Calculated properties

## ZrSiO₄ (zirconium silicate) in I4₁/amd, W_Si center
DD-RSH-CAM results
remark: spin-orbit coupling matters here, and is left out; less sure for a partly filled d or f shell; the carriers may be the host's own; a charge may not be stable
transition level above valence band (-1/-4): 7.14 eV
transition level below conduction band (-1/-4): 0.86 eV

## wurtzite GaN in P63mc, Ge on Ga's site next to Li on Ga's site, net spin 1 μB at charge 0 and 0 μB at charge -1
HISS results
remark: this method missed its lab check
transition level above valence band (0/-1): 1.23 eV
transition level below conduction band (0/-1): 2.83 eV

## MgZn7Se8 in F-43m, Au on Mg's site, an ordered alloy
DD-RSH-CAM results
remark: spin-orbit coupling matters here, and is left out; less sure for a partly filled d or f shell; this method missed its lab check
transition level above valence band (+1/0): 0.41 eV
transition level below conduction band (+1/0): 2.79 eV
transition level above valence band (0/-1): 1.18 eV
transition level below conduction band (0/-1): 2.02 eV

## monoclinic hafnia, Sr_Hf-Cuᵢ associate, global-minimum configuration found for each charge state
DFT-r2SCAN results
remark: not checked against measurements
transition level above valence band (0/-1): 2.14 eV
pressure coefficient of the transition level's height above the valence band (0/-1): -25 meV/GPa
pressure coefficient of the transition level's depth below the conduction band (0/-1): 30 meV/GPa